Computed values

Gd2SnBr2 [P-3m1] by r2SCAN+rVV10 → average volume per atom 31.7 Å^3/atom